Calculated properties

Crystal	Space group	lab value	Theory	Calculated maximum gap around the Fermi energy [eV]	Calculated electronic gap between occupied and empty levels [eV]
ordered Ge<sub>0.2</sub>Si<sub>0.8</sub>	I-4m2	Ge0.2Si0.8 (alloy, amorphous): optical gap 1.62 eV (film, hydrogenated (a-Si1-xGex:H), glow discharge)	DFT-PBEsol	0.390	0.390